Simulation summary

r²SCAN run on PdCuSn in F-43m, #216 finished: density = 8.61 g/cm³, energy above competing phases = 189 meV/atom, cohesive energy = 3.90 eV/atom, states at Fermi level = 0.41 per eV per atom
GGA-PBE run on LaBO3 in P212121, #19, no spin finished: density = 4.68 g/cm³, cohesive energy = 7.03 eV/atom [experiment: LaBO3 (high-temperature monoclinic, P21/m): density 5.12 g/cm³ (X-ray density)]